Computed values

D019 MgCd3 (space group P63/mmc), r2SCAN structure | PBEsol + Boltzmann transport with a constant relaxation time (remark: the same calculation in r2SCAN missed its lab check on Hall coefficients for a constant mean free path) | ordinary RH (B ∥ a, B → 0, 295 K) 1.30 ×10⁻¹⁰ m³/C | normal Hall coefficient at 295 K in a weak magnetic field parallel to c (negative for n-type conduction) 1.63 ×10⁻¹⁰ m³/C | ordinary Hall coefficient R0 in the weak-field limit at 295 K, averaged over directions (negative for electron-like carriers) 1.41 ×10⁻¹⁰ m³/C
ilmenite AgBiO3, r2SCAN-relaxed structure | HSE06 + Boltzmann transport with a constant mean free path (remark: the same calculation in r2SCAN missed its lab check; its Fermi surface is small, so slight doping could change this greatly; this method found a gap on its coarse mesh, which may be false) | ordinary RH (B ∥ a, B → 0, 295 K) -1920 ×10⁻¹⁰ m³/C | normal Hall coefficient at 295 K in a weak magnetic field parallel to c (negative for n-type conduction) -3300 ×10⁻¹⁰ m³/C | ordinary Hall coefficient R0 in the weak-field limit at 295 K, averaged over directions (negative for electron-like carriers) -2380 ×10⁻¹⁰ m³/C
Ta2Se (space group P4/nmm), r2SCAN-relaxed structure | LAK + Boltzmann transport with a constant mean free path (remark: the same calculation in r2SCAN missed its lab check; without dispersion, so weakly bound layers or chains may lie too far apart; the mean Hall coefficient's sign depends on the scattering that is assumed; so anisotropic that a polycrystal's value can lie far from the mean) | ordinary RH (B ∥ a, B → 0, 295 K) -6.27 ×10⁻¹⁰ m³/C | normal Hall coefficient at 295 K in a weak magnetic field parallel to c (negative for n-type conduction) -0.556 ×10⁻¹⁰ m³/C | ordinary Hall coefficient R0 in the weak-field limit at 295 K, averaged over directions (negative for electron-like carriers) -4.36 ×10⁻¹⁰ m³/C
CaCu2P2 (space group I4/mmm), r2SCAN-relaxed structure | LAK + Boltzmann transport with a constant relaxation time (remark: the same calculation in r2SCAN missed its lab check on Hall coefficients for a constant mean free path; the mean Hall coefficient's sign depends on the scattering that is assumed) | ordinary RH (B ∥ a, B → 0, 295 K) 15.4 ×10⁻¹⁰ m³/C | normal Hall coefficient at 295 K in a weak magnetic field parallel to c (negative for n-type conduction) -6.81 ×10⁻¹⁰ m³/C | ordinary Hall coefficient R0 in the weak-field limit at 295 K, averaged over directions (negative for electron-like carriers) 8.00 ×10⁻¹⁰ m³/C
Li2AuSn (space group F-43m) | r²SCAN + Boltzmann transport with electron-phonon scattering (remark: this method missed its lab check on Hall coefficients for a constant mean free path) | 295 K ordinary Hall coeff. (low field, − for electrons, + for holes) 2.29 ×10⁻¹⁰ m³/C | phonon-limited Hall mobility μH at 295 K 23 cm²/Vs
Pd3B (space group Pnma), relaxed using the r2SCAN functional, c the shortest axis and b the longest | r²SCAN + Boltzmann transport with a constant mean free path (remark: this method missed its lab check; the bands' parts of the mean Hall coefficient nearly cancel, so unequal scattering could change even its sign) | ordinary RH (B ∥ a, B → 0, 295 K) 0.648 ×10⁻¹⁰ m³/C | initial slope dρ_H/dB of the ordinary Hall resistivity for B ∥ b at 295 K (negative if electron-like) 1.00 ×10⁻¹⁰ m³/C | normal Hall coefficient at 295 K in a weak magnetic field parallel to c (negative for n-type conduction) -5.24 ×10⁻¹⁰ m³/C | ordinary Hall coefficient R0 in the weak-field limit at 295 K, averaged over directions (negative for electron-like carriers) -1.20 ×10⁻¹⁰ m³/C
B33 TiNi (space group Cmcm), lattice constants a < c < b | PBEsol + Boltzmann transport with electron-phonon scattering (remark: the same calculation in r2SCAN missed its lab check on Hall coefficients for a constant mean free path) | ordinary RH (B ∥ a, B → 0, 295 K) -7.88 ×10⁻¹⁰ m³/C | initial slope dρ_H/dB of the ordinary Hall resistivity for B ∥ b at 295 K (negative if electron-like) 5.55 ×10⁻¹⁰ m³/C | normal Hall coefficient at 295 K in a weak magnetic field parallel to c (negative for n-type conduction) -4.45 ×10⁻¹⁰ m³/C | ordinary Hall coefficient R0 in the weak-field limit at 295 K, averaged over directions (negative for electron-like carriers) -2.26 ×10⁻¹⁰ m³/C | phonon-limited Hall mobility at 295 K from direction-averaged transport coefficients 6.9 cm²/Vs
BaGa2H2 (space group P-3m1), r2SCAN structure | LAK + Boltzmann transport with a constant relaxation time (remark: the same calculation in r2SCAN missed its lab check on Hall coefficients for a constant mean free path; its Fermi surface is small, so slight doping could change this greatly; the mean Hall coefficient's sign depends on the scattering that is assumed) | ordinary RH (B ∥ a, B → 0, 295 K) -77.0 ×10⁻¹⁰ m³/C | normal Hall coefficient at 295 K in a weak magnetic field parallel to c (negative for n-type conduction) 573 ×10⁻¹⁰ m³/C | ordinary Hall coefficient R0 in the weak-field limit at 295 K, averaged over directions (negative for electron-like carriers) 140 ×10⁻¹⁰ m³/C
Pd3Tl2Se2 (space group R-3m), r2SCAN structure | r²SCAN + Boltzmann transport with a constant mean free path (remark: this method missed its lab check; the bands' parts of the mean Hall coefficient nearly cancel, so unequal scattering could change even its sign) | ordinary RH (B ∥ a, B → 0, 295 K) -0.413 ×10⁻¹⁰ m³/C | normal Hall coefficient at 295 K in a weak magnetic field parallel to c (negative for n-type conduction) -2.33 ×10⁻¹⁰ m³/C | ordinary Hall coefficient R0 in the weak-field limit at 295 K, averaged over directions (negative for electron-like carriers) -1.05 ×10⁻¹⁰ m³/C
Li2ZnSi (space group P63/mmc), r2SCAN structure | HSE06 + Boltzmann transport with a constant relaxation time (remark: the same calculation in r2SCAN missed its lab check on Hall coefficients for a constant mean free path; so anisotropic that a polycrystal's value can lie far from the mean) | ordinary RH (B ∥ a, B → 0, 295 K) -30.6 ×10⁻¹⁰ m³/C | normal Hall coefficient at 295 K in a weak magnetic field parallel to c (negative for n-type conduction) 10.1 ×10⁻¹⁰ m³/C | ordinary Hall coefficient R0 in the weak-field limit at 295 K, averaged over directions (negative for electron-like carriers) -17.0 ×10⁻¹⁰ m³/C
LaPdHg (space group P-62m), r2SCAN-relaxed structure | PBEsol + Boltzmann transport with a constant mean free path (remark: the same calculation in r2SCAN missed its lab check) | ordinary RH (B ∥ a, B → 0, 295 K) -0.743 ×10⁻¹⁰ m³/C | normal Hall coefficient at 295 K in a weak magnetic field parallel to c (negative for n-type conduction) -2.07 ×10⁻¹⁰ m³/C | ordinary Hall coefficient R0 in the weak-field limit at 295 K, averaged over directions (negative for electron-like carriers) -1.19 ×10⁻¹⁰ m³/C
Cu2ZrIn (space group Fm-3m), r2SCAN-relaxed structure | HSE06 + Boltzmann transport with a constant mean free path (remark: the same calculation in r2SCAN missed its lab check) | 295 K ordinary Hall coeff. (low field, − for electrons, + for holes) -2.03 ×10⁻¹⁰ m³/C
B2 TiBe, r2SCAN-relaxed structure | HSE06 + Boltzmann transport with a constant relaxation time (remark: the same calculation in r2SCAN missed its lab check on Hall coefficients for a constant mean free path; it may really have a gap in this method) | 295 K ordinary Hall coeff. (low field, − for electrons, + for holes) 14.7 ×10⁻¹⁰ m³/C
D024 ZrPt3 (space group P63/mmc), r2SCAN structure | PBEsol + Boltzmann transport with a constant relaxation time (remark: the same calculation in r2SCAN missed its lab check on Hall coefficients for a constant mean free path; a component's sign depends on the scattering that is assumed; so anisotropic that a polycrystal's value can lie far from the mean) | ordinary RH (B ∥ a, B → 0, 295 K) 28.9 ×10⁻¹⁰ m³/C | normal Hall coefficient at 295 K in a weak magnetic field parallel to c (negative for n-type conduction) 78.8 ×10⁻¹⁰ m³/C | ordinary Hall coefficient R0 in the weak-field limit at 295 K, averaged over directions (negative for electron-like carriers) 45.6 ×10⁻¹⁰ m³/C
Rh3P2 (space group P-4m2), r2SCAN-relaxed structure | HSE06 + Boltzmann transport with a constant relaxation time (remark: the same calculation in r2SCAN missed its lab check on Hall coefficients for a constant mean free path; the lattice has imaginary phonons at 295 K in one or more functionals) | ordinary RH (B ∥ a, B → 0, 295 K) 1.45 ×10⁻¹⁰ m³/C | normal Hall coefficient at 295 K in a weak magnetic field parallel to c (negative for n-type conduction) -2.05 ×10⁻¹⁰ m³/C | ordinary Hall coefficient R0 in the weak-field limit at 295 K, averaged over directions (negative for electron-like carriers) 0.287 ×10⁻¹⁰ m³/C
NaTl-type LiAl, r2SCAN-relaxed structure | PBEsol + Boltzmann transport with a constant relaxation time (remark: the same calculation in r2SCAN missed its lab check on Hall coefficients for a constant mean free path; the mean Hall coefficient's sign depends on the scattering that is assumed) | 295 K ordinary Hall coeff. (low field, − for electrons, + for holes) 19.2 ×10⁻¹⁰ m³/C
Pd5CdAs (space group P4/mmm), r2SCAN-relaxed structure | r²SCAN + Boltzmann transport with a constant mean free path (remark: this method missed its lab check; a component's sign depends on the scattering that is assumed) | ordinary RH (B ∥ a, B → 0, 295 K) 3.65 ×10⁻¹⁰ m³/C | normal Hall coefficient at 295 K in a weak magnetic field parallel to c (negative for n-type conduction) 0.471 ×10⁻¹⁰ m³/C | ordinary Hall coefficient R0 in the weak-field limit at 295 K, averaged over directions (negative for electron-like carriers) 2.59 ×10⁻¹⁰ m³/C
V3S (space group I-42m), r2SCAN structure | LAK + Boltzmann transport with a constant mean free path (remark: the same calculation in r2SCAN missed its lab check) | ordinary RH (B ∥ a, B → 0, 295 K) -1.50 ×10⁻¹⁰ m³/C | normal Hall coefficient at 295 K in a weak magnetic field parallel to c (negative for n-type conduction) 0.207 ×10⁻¹⁰ m³/C | ordinary Hall coefficient R0 in the weak-field limit at 295 K, averaged over directions (negative for electron-like carriers) -0.928 ×10⁻¹⁰ m³/C
CaZnPb (space group P6_3/mmc), r2SCAN-relaxed structure | LAK + Boltzmann transport with a constant mean free path (remark: the same calculation in r2SCAN missed its lab check; the mean Hall coefficient's sign depends on the scattering that is assumed; so anisotropic that a polycrystal's value can lie far from the mean) | ordinary RH (B ∥ a, B → 0, 295 K) -74.2 ×10⁻¹⁰ m³/C | normal Hall coefficient at 295 K in a weak magnetic field parallel to c (negative for n-type conduction) -4.47 ×10⁻¹⁰ m³/C | ordinary Hall coefficient R0 in the weak-field limit at 295 K, averaged over directions (negative for electron-like carriers) -50.9 ×10⁻¹⁰ m³/C
Li3Zn2Sn4 (space group P6_3/mmc), r2SCAN-relaxed structure | r²SCAN + spin-orbit coupling + Boltzmann transport with a constant relaxation time (remark: the same calculation in r2SCAN missed its lab check on Hall coefficients for a constant mean free path) | ordinary RH (B ∥ a, B → 0, 295 K) 16.2 ×10⁻¹⁰ m³/C | normal Hall coefficient at 295 K in a weak magnetic field parallel to c (negative for n-type conduction) 12.3 ×10⁻¹⁰ m³/C | ordinary Hall coefficient R0 in the weak-field limit at 295 K, averaged over directions (negative for electron-like carriers) 14.9 ×10⁻¹⁰ m³/C
trigonal IrTe2 | r²SCAN + Boltzmann transport with electron-phonon scattering (remark: this method missed its lab check on Hall coefficients for a constant mean free path; without dispersion, so weakly bound layers or chains may lie too far apart) | ordinary RH (B ∥ a, B → 0, 295 K) -0.459 ×10⁻¹⁰ m³/C | normal Hall coefficient at 295 K in a weak magnetic field parallel to c (negative for n-type conduction) -1.82 ×10⁻¹⁰ m³/C | ordinary Hall coefficient R0 in the weak-field limit at 295 K, averaged over directions (negative for electron-like carriers) -0.912 ×10⁻¹⁰ m³/C | phonon-limited Hall mobility at 295 K from direction-averaged transport coefficients 1.9 cm²/Vs
Y2Zn17 (space group R-3m), r2SCAN structure | r²SCAN + spin-orbit coupling + Boltzmann transport with a constant relaxation time (remark: the same calculation in r2SCAN missed its lab check on Hall coefficients for a constant mean free path; the mean Hall coefficient's sign depends on the scattering that is assumed; may not be converged) | ordinary RH (B ∥ a, B → 0, 295 K) -1.37 ×10⁻¹⁰ m³/C | normal Hall coefficient at 295 K in a weak magnetic field parallel to c (negative for n-type conduction) 0.815 ×10⁻¹⁰ m³/C | ordinary Hall coefficient R0 in the weak-field limit at 295 K, averaged over directions (negative for electron-like carriers) -0.639 ×10⁻¹⁰ m³/C
SrZnSb2 (space group Pnma), r2SCAN-relaxed structure, b < c < a | PBEsol + Boltzmann transport with a constant relaxation time (remark: the same calculation in r2SCAN missed its lab check on Hall coefficients for a constant mean free path; without dispersion, so weakly bound layers or chains may lie too far apart; its Fermi surface is small, so slight doping could change this greatly) | ordinary RH (B ∥ a, B → 0, 295 K) -246 ×10⁻¹⁰ m³/C | initial slope dρ_H/dB of the ordinary Hall resistivity for B ∥ b at 295 K (negative if electron-like) 326 ×10⁻¹⁰ m³/C | normal Hall coefficient at 295 K in a weak magnetic field parallel to c (negative for n-type conduction) 63.3 ×10⁻¹⁰ m³/C | ordinary Hall coefficient R0 in the weak-field limit at 295 K, averaged over directions (negative for electron-like carriers) 47.8 ×10⁻¹⁰ m³/C
orthorhombic Ni2Ge, structure optimized with r2SCAN, axes chosen so that c > a > b | r²SCAN + Boltzmann transport with a constant relaxation time (remark: this method missed its lab check on Hall coefficients for a constant mean free path; the mean Hall coefficient's sign depends on the scattering that is assumed) | ordinary RH (B ∥ a, B → 0, 295 K) 0.865 ×10⁻¹⁰ m³/C | initial slope dρ_H/dB of the ordinary Hall resistivity for B ∥ b at 295 K (negative if electron-like) -2.62 ×10⁻¹⁰ m³/C | normal Hall coefficient at 295 K in a weak magnetic field parallel to c (negative for n-type conduction) 2.77 ×10⁻¹⁰ m³/C | ordinary Hall coefficient R0 in the weak-field limit at 295 K, averaged over directions (negative for electron-like carriers) 0.338 ×10⁻¹⁰ m³/C